formula  space group  method  result
Zn$_{2}$AuPdTi$_{8}$  I4/mmm  PBEsol  density of states within about 0.4 eV of the Fermi level 0.748 states/eV per atom; shear modulus (Hill average) 55.91 GPa; Young's modulus (Hill average) 147.6 GPa; elastic constant C11 201.8 GPa; elastic constant C12 82.57 GPa; elastic constant C13 125.8 GPa
Nb$_{3}$S$_{5}$Se  P3m1  rev-vdW-DF2  energy of formation -1.2 eV per atom